Computed values

We ran PBE0-D3(BJ)//ωB97X-D3(BJ) on the gas-phase dissociative ionization e⁻ + GaMe2(nPr) → GaMe2 + nPr⁺ (rearranged) + 2 e⁻ (remark: not checked against measurements) and found that its thermochemical threshold energy at 0 K is 10.13 eV.
We ran r2SCAN on HSE06 geometries on Zn on In's site in InGaZnO4 [P2/m] (Ga and Zn ordered in rows, charge 0, spin 1/2, on the In site with 6 O at a mean 2.19 Å, about C2h symmetry, nucleus: Zn with 6 O at 2.04 to 2.29 Å, part of the defect, 2.04 Å from the atom with the most spin) and found that its quadrupole coupling eQVzz/h of ⁶⁷Zn is 7.04 MHz and its net spin on the atom (in its Voronoi cell) is 0.096 electrons.
We ran rev-vdW-DF2 on CH3CCH adspecies on the Si-terminated (011) surface of PtSi (cell axes b < a < c) and found that its shortest bond from adsorbate C to surface Si is 1.90 Å, its C-H bond length within the adsorbate is 1.10 Å and its longest C-C bond length within the adsorbate is 1.50 Å.
We ran r2SCAN+rVV10 on hydroxylated (001)-oriented monoclinic HfO2 with 7.6 bridging OH nm⁻², plus 0.9 adsorbed HCl nm⁻² (1.05 nm² cell) and found that its mean Bader charge (added H bonded to 1 O) is 0.61 e and its mean H-O bond length (added H bonded to 1 O) is 0.971 Å.
When CH3NH adsorbed on Ru(0001) is calculated with rev-vdW-DF2 (remark: this method missed its lab check), the formation energy (against CH4(g), NH3(g) and H2(g)) is 0.09 eV.
We ran ωB97M(2)//PBE0-D3(BJ) on the gas-phase reaction cyclo[CH2CH2CH2CH2CHCH] → chd + H2 (chd: 1,3-cyclohexadiene) (remark: the same calculation in ωB97M-V missed its lab check on main-group barriers) and found that its activation enthalpy at 298 K (one step) is 261.7 kJ/mol.
When SiMe3(OH) adsorbed on Ir(111), with a quarter layer of O in fcc hollows (2×2) (coverage 0.98 per nm², intact) is calculated with r2SCAN+rVV10, the deformation energy of the surface is 0.08 eV, the deformation energy of the adsorbate is 0.11 eV, the interaction energy of the deformed adsorbate and surface is -1.42 eV and the nonlocal dispersion term of the adsorption energy is -0.50 eV.
When HfO2:(Y,Ta) in the polar Pca2₁ phase, on 3.12% and 3.12% of cation sites respectively (stress-free, one quasi-random Hf30YTaO64 cell, uniform polarization reversal with the polar and spacer layers swapping roles) is calculated with r²SCAN (remark: not checked against measurements), the energy of the reversed state relative to the start, with the dopants left in place is 0.3 meV per formula unit and the spontaneous polarization (half the charge switched along c) is 51.7 μC/cm².
We ran CCSD(T)//ωB97X-D3(BJ) on the gas-phase diatomic GeS dissociating to Ge + S (remark: not checked against measurements; an atom's spin-orbit lowering may be too small) and found that its bond dissociation energy at 0 K is 5.58 eV.
We ran r2SCAN on r2SCAN+rVV10 geometries on a surface Co atom (bonded to H and 9 Co; level with the adsorbate-free surface's top heavy atom; one of 2 alike) beside reacted MeSH (split into CH3S (on Co) and H (on Co)) on pristine Co(0001) (coverage 1.19 per nm²) (remark: other products may be lower) and found that its Bader charge of Co (ground state) is 0.06 e, its Bader charge of Co (with the core hole, counting its charge) is -0.06 e, its local spin moment of Co (ground state) is 1.82 μB and its local spin moment of Co (with the core hole) is 0.47 μB.
We ran ωB97M-V/SMD//B3LYP-D4 on the aqueous cleavage of the Si-O bond of Si(OCH3)2(CH2OC(O)(C(CH3)(=CH2)))-OCH3 by acid hydrolysis with H3O⁺ (3 further explicit waters, etchant at 1 mol/L, associative path) (remark: this method missed its lab check; the change with temperature is unreliable; probably too high, as the hydronium must stay beside the bond) and found that its Gibbs energy barrier at 80 °C (largest rise from the reactants or any minimum reached first) is 74.4 kJ/mol, its log10 of the Eyring rate per bond in s⁻¹ (80 °C, 1 mol/L of etchant) is 1.9, its Gibbs energy barrier at 160 °C (largest rise from the reactants or any minimum reached first) is 90.8 kJ/mol and its log10 of the Eyring rate per bond in s⁻¹ (160 °C, 1 mol/L of etchant) is 2.0.
We ran r2SCAN+rVV10 on the reaction Ge2H6(g) → GeH3* + GeH3* (dissociative adsorption; the two halves go to facing atoms of two dimer rows) at whichever two nearby dimer atoms give the lowest path (bare Si and bare Si) on bare Si(001)-2×1 in a supercell containing four dimers (1.18 nm² cell) (remark: not checked against measurements) and found that its adsorption energy before reaction (negative if bound) is -0.71 eV and its reaction energy (from the separated reactants to the product, at the best site found) is -2.58 eV.
We ran r2SCAN+rVV10 on the reaction O-SiMe3* + H2O → O-H* + SiMe3(OH) (inhibitor's displacement; following O-H* + SiMe3(NMe2) → O-SiMe3* + HNMe2; the grafted Si is bonded to one O of the surface) on hydroxylated α-Al2O3(0001), with 15.3 bridging OH per nm² (1.37 nm² cell) (remark: other bonds change too; the saddle covers only part of the step) and found that its Bader charge of the reacting Si atom at the transition state is 3.01 e and its Bader charge of the reacting H atom at the transition state is 0.63 e.
When an yttrium dopant on a boron site in c-BAs (neutral, Y relaxed off the site, like an interstitial beside a vacancy) is calculated with GGA-PBEsol (remark: from a small supercell, whose images affect the defect strongly), the distance from Y to As (the 3 nearest As among the neighbors of Y and of its starting site) is 2.49 Å, the stretching force constant between Y and As (the 3 nearest As among the neighbors of Y and of its starting site) is 13.8 eV/Å², the distance from Y to B (the 3 nearest B among the neighbors of Y and of its starting site) is 2.65 Å, the stretching force constant between Y and B (the 3 nearest B among the neighbors of Y and of its starting site) is 2.7 eV/Å², the distance from Y to As (the 4th nearest As among the neighbors of Y and of its starting site) is 2.94 Å and the stretching force constant between Y and As (the 4th nearest As among the neighbors of Y and of its starting site) is 3.0 eV/Å².
When Si_2O≡Si dangling bond near the interface in Si(001)/SiO2/HfO2 (0.6 Å into the Si from interface 1, the upper (001) face of Si against SiO2, total charge 0, reaction: Si-H + H′2 → Si-H′ + HH′) is calculated with HSE (remark: one path at one site in one model; this method missed its lab check), the energy of the initial state relative to the neutral passivated site alone and H2 in the gas is 0.57 eV and the energy of the final state relative to the neutral passivated site alone and H2 in the gas is 0.15 eV.
We ran LAK + Boltzmann transport with a constant mean free path on orthorhombic RhSi (r2SCAN structure, axes b < a < c) (remark: not checked against measurements) and found that its transverse orbital magnetoresistance Δρ/ρ (averaged over three axes, with field times mean free path at 100 T nm) is 2.7 %, its transverse orbital magnetoresistance Δρ/ρ (averaged over three axes, with field times mean free path at 1000 T nm) is 72 %, its longitudinal orbital magnetoresistance Δρ/ρ (averaged over three axes, with field times mean free path at 100 T nm) is 1.3 % and its longitudinal orbital magnetoresistance Δρ/ρ (averaged over three axes, with field times mean free path at 1000 T nm) is 30 %.